At the r²SCAN on HSE06 geometries level, Ni on Hf's site in monoclinic HfO2 (space group P21/c) (charge -2, spin 1, about C1 symmetry, nucleus: O with 2 Hf at 1.99 to 2.01 Å and 1 Ni at 2.05 Å, 2.05 Å from the atom with the most spin) (remark: in a test radical the isotropic part was over 25% off the all-electron value) shows an isotropic ¹⁷O hyperfine coupling a of -21.9 MHz and an axial ¹⁷O hyperfine coupling b (A∥ = a + 2b) of -6.40 MHz.

At the GGA-PBEsol level, the band of the Si-H stretch of SiH bonded to C and two Si (one mode per cell) at the reacting site after the step SiH4(g) → SiH3* + H* (at the two atoms of one dimer (bare Si and bare C)) on silicon (001) (clean, 2x1 reconstruction) (slab model with a cell area of 2.4 nm²) (remark: not checked against measurements; the product may have lower forms; rough, from few k-points) shows an infrared intensity (per cell, summed over both in-plane directions) of 1.8 km/mol.

According to transition-state theory on rev-vdW-DF2//r²SCAN+rVV10, the reaction HfCl4 → HfCl3* + Cl* at a full inhibitor layer of ethanethiol (bound by EtSH → C2H5S* + ½ H2; 6.1 per nm²) on clean W(110) (in-plane cell area 1.48 nm², pressure of the gas 10 Pa) (remark: not checked against measurements; an unconfirmed saddle; other bonds change too; the inhibitors move aside, over an unknown barrier; with estimated vibrations) has a log10 of the forward rate per site in s⁻¹, ignoring the reverse reaction (250 °C) of 2.4.

At the optB88-vdW//rev-vdW-DF2 level, the reaction Ru(EtCp)2* → Ru(cyclo[C(CH2CH3)CCHCHCH])(EtCp)* + H* on Ru(10-15) precovered with 1.2 (EtCp) per nm² (periodic surface cell of 1.69 square nanometres) (remark: the same calculation in rev-vdW-DF2 missed its lab check on clean surfaces' barriers) shows an energy of the transition state relative to the gas-phase reactant of -1.99 eV and an energy of the transition state less that on the clean surface, both relative to the gas of 0.42 eV.

According to ωB97X-D3(BJ), gaseous AuBr2 (name: gold dibromide) has a Au-Br distance (center to ligand) of 2.325 Å and a Br-Au-Br angle of 180 degrees.

According to rev-vdW-DF2//r²SCAN+rVV10, N-covered Ge(100) at 1.6 N atoms/nm², starting from the clean p(2×2) buckled-dimer surface (in-plane supercell area: 1.28 nm2) (remark: a rebuilt layer, which a real surface needn't reach; r2SCAN+rVV10 missed its lab check on level shifts) has a shift of the vacuum level from the unmodified surface (against the potential deep in the slab) of -0.01 eV.

According to r2SCAN meta-GGA, P substituting for Si at the coincidence interface of tetragonal MoSi2(110) with Si-terminated 3C-SiC(111) (solute coverage 1 atom per 0.71 nm², 4:9 coincidence cell, 0.1° rotation, SiC strained -2% and -2.3%) (remark: not checked against measurements; an idealized interface, with no sites tried inside the SiC) has a segregation energy from a substitutional site in bulk MoSi2 (negative if bound) (most stable site) of -0.69 eV.

According to GGA-PBEsol, diffusion of the Ru_Au-V_Au complex in Au (space group Fm3̄m) (path: the lowest for long-range travel) (remark: a rival form or path lies close; this method missed its lab check) has a migration barrier at a hydrostatic volume change of -1.5% of 1.688 eV, a migration barrier at a hydrostatic volume change of +1.5% of 1.540 eV, a migration barrier at +2% biaxial strain in the (111) plane in the most favourable orientation of 1.597 eV, a migration barrier at -1% strain under uniaxial stress along [100] in the most favourable orientation of 1.588 eV and a migration barrier at +1% strain under uniaxial stress along [100] in the most favourable orientation of 1.546 eV.

According to GGA-PBEsol, randomly distributed Al_Li substitutional defects in LiAl (space group Fd3̄m) (12% of Li sites, equivalent to 6.2 per 100 total lattice sites) (remark: a cell changed shape, which a film might not allow) has a shortest distance from Li to the nearest Li of 2.67 Å, a shortest distance from Li to the nearest Al of 2.65 Å and a shortest distance from Al to the nearest Al of 2.69 Å.

According to transition-state theory on r²SCAN+rVV10, bis(ethylcyclopentadienyl)ruthenium adsorbed on a full inhibitor layer of butanethiol (bound by BuSH + OH* → C4H9S* + H2O; 3.0 per nm²), less one molecule per cell, on hydroxylated (1̄11) surface of monoclinic ZrO₂, with 4.5 bridging OH groups per nm² (in-plane cell area 1.33 nm², pressure of the gas 10 Pa) (remark: not checked against measurements; with estimated vibrations) has a log10 of the equilibrium fractional coverage by the intact molecule, ignoring reactions (250 °C) of -4.9.

At the LC-ωPBE-D3(BJ)/SMD//B3LYP-D4 with no outer waters level, the aqueous equilibrium [Ti(OH)4(H2O)2] + C2H5NO2 ⇌ [Ti(C2H4NO2)(OH)3(H2O)] + 2 H2O (ligand, in any protonation state: acetohydroxamate) (remark: not checked against measurements, and ωB97M-V/SMD's mean absolute error on binding constants is 8.1 log units) shows a log10 of the equilibrium constant at 25 °C of 11.8.

At the r2SCAN meta-GGA level, AlN with 16.7% cation-site Sc doping in the layered-hexagonal (h-BN-type) phase, layers held planar (Al₄₀Sc₈N₄₈ SQS supercell, one configuration, coherent with wurtzite (0001) at 0% biaxial strain) (remark: not checked against measurements) shows a lattice constant a of 3.184 Å and a lattice constant c of 4.460 Å.

At the transition-state theory on HSE06-D3(BJ)//r²SCAN+rVV10 level, the reaction [C2F3O2]* + Mo(CO)6 → [C2F3O2]Mo(CO)5* + CO at a full inhibitor layer of CF3COOH (bound by CF3COOH + NH2* → C2O2F3* + NH3; 3.4 per nm²) on NH₂/NH-terminated amorphous Si₃N₄ (4.3 NH₂/nm², 4.3 NH/nm²) (in-plane cell area 1.16 nm², pressure of the gas 10 Pa) (remark: not checked against measurements; its edge-sharing tetrahedra may be unusually reactive; one patch of a glass that a learned potential made; the slab has a lower form; with estimated vibrations) shows a Arrhenius activation energy of the reaction from the adsorbed state (250 °C) of 1.40 eV, a log10 of the rate constant of the reaction from the adsorbed state in s⁻¹ (250 °C) of -0.8, a log10 of the reverse rate constant in s⁻¹ (250 °C) of 10.2 and a log10 of the reaction probability per collision (250 °C) of -13.7.

At the DFT-LDA level, scandium-doped wurtzite AlN (50% of cation sites) with dopants only in alternate basal planes (no external stress, supercell composition Al₂₄Sc₂₄N₄₈) shows a lattice constant a of 3.306 Å and a lattice constant c of 5.033 Å.

According to HSE06 hybrid DFT, wurtzite AlN co-doped with Zn (25% of cation sites) and Ti (25% of cation sites) (zero external stress, random alloy modelled by one Al₂₄Zn₁₂Ti₁₂N₄₈ SQS, no domain walls) (remark: not checked against measurements) has an elastic constant C11 of 313 GPa, an elastic constant C12 of 139 GPa, an elastic constant C13 of 124 GPa, an elastic constant C33 of 267 GPa and an elastic constant C44 of 89 GPa.

According to scalar-relativistic r²SCAN, a free pair of neutral hydrogen and rubidium atoms (lab energies for Rb on stationary H, classical scattering off the repulsive wall of the lowest electronic state found) (remark: not checked against measurements) has a nuclear stopping cross section (at 8579 eV) of 214 eV Å², a nuclear stopping cross section (at 25737 eV) of 272 eV Å², a nuclear stopping cross section (at 85789 eV) of 299 eV Å² and a nuclear stopping cross section (at 257368 eV) of 284 eV Å².

According to HSE06 hybrid DFT, an O vacancy with added H and F near the interface of amorphous SiO2 on amorphous InGaZnO4 (model 2) (1.2 Å into the amorphous InGaZnO4 from interface 1) (remark: one site in one model; the defect moves or rebonds away from this site; a nearby site is lower; a lower structure may be missing; not checked against measurements) has a binding energy (positive if bound) relative to a free H atom and a free F atom (charge +2 before and after) of 6.87 eV, a binding energy (positive if bound) relative to a free H atom and a free F atom (Fermi level at the VBM of amorphous InGaZnO4) of 6.87 eV, a binding energy (positive if bound) relative to a free H atom and a free F atom (Fermi level at mid-gap of amorphous InGaZnO4) of 6.87 eV and a binding energy (positive if bound) relative to a free H atom and a free F atom (Fermi level at the CBM of amorphous InGaZnO4) of 6.87 eV.

According to scalar-relativistic LDA, a free pair of neutral chlorine and rhodium atoms (lowest state found, E(AB) − E(A) − E(B)) (remark: not checked against measurements) has an interaction energy (0.6 Å apart) of 786.4 eV, an interaction energy (0.7 Å apart) of 474.6 eV, an interaction energy (0.8 Å apart) of 284.8 eV, an interaction energy (0.9 Å apart) of 168.3 eV, an interaction energy (1 Å apart) of 100.8 eV and an interaction energy (1.1 Å apart) of 60.69 eV.

According to CCSD(T)//ωB97X-D3(BJ), the dissociative (e,2e) reaction of gas-phase AlO(OH) leading to neutral Al(OH) and the O⁺ ion (remark: not checked against measurements) has a thermochemical threshold energy at 0 K of 17.85 eV.

According to r²SCAN on HSE06 geometries, a defect pair of an interstitial H atom and O on the N site (Hᵢ–O_N) in sinoite (Si₂N₂O) (charge +1, spin 1/2, about C1 symmetry, nucleus: O with 2 Si at 1.60 to 1.65 Å, 2.34 Å from the atom with the most spin) (remark: this charge is never the stable one; in a test radical the isotropic part was over 25% off the all-electron value) has an isotropic ¹⁷O hyperfine coupling a of -31.1 MHz and an axial ¹⁷O hyperfine coupling b (A∥ = a + 2b) of -5.99 MHz.

According to r²SCAN-D4//ωB97X-D3(BJ), dissociative electron capture by gaseous HfH₂Cl₂ to give HfH₂Cl + Cl⁻ (remark: not checked against measurements) has a thermochemical threshold energy at 0 K of 1.97 eV.

According to rev-vdW-DF2//r²SCAN+rVV10, the reaction SiH4(g) + H* → SiH3* + H2(g) (exchange with a surface group; the molecule's H atom bonds to the surface group's H atom, and the rest of the molecule stays on the surface) at a surface N adatom on H-covered AlN(0001) surface with (2×2) periodicity and N adatoms (1.00 nm² simulation cell) (remark: not checked against measurements; the product isn't quite the equation's) has a reaction energy (from the separated reactants to the adsorbed products, before desorption) of 2.14 eV.

At the RPBE//r²SCAN+rVV10 level, the removal of one surface atom as GeI(g) on Si₀.₅Ge₀.₅(100)(2×1) with one H per dimer atom, after H-to-I exchange of 3.3 H/nm² (in-plane supercell area: 1.23 nm2) (remark: not checked against measurements; an upper bound; one random arrangement of the alloy) shows a removal energy (at the easiest site found, with any ligands taken from the surface) of 3.96 eV.

At the HSE06 hybrid DFT level, the O vacancy (V_O) in alpha-quartz GeO₂ (charge +1, spin 1/2, about C1 symmetry, nucleus: O with 2 Ge at 1.74 to 1.76 Å, 1.76 Å from the atom with the most spin) (remark: this charge is never the stable one) shows an isotropic ¹⁷O hyperfine coupling a of -80.3 MHz, an axial ¹⁷O hyperfine coupling b (A∥ = a + 2b) of -12.1 MHz, a quadrupole coupling eQVzz/h of ¹⁷O of -7.73 MHz, a field-gradient asymmetry η of 0.46, a net spin on the atom (in its Voronoi cell) of 0.075 electrons and a net s spin on the atom (in its PAW sphere) of 0.009 electrons.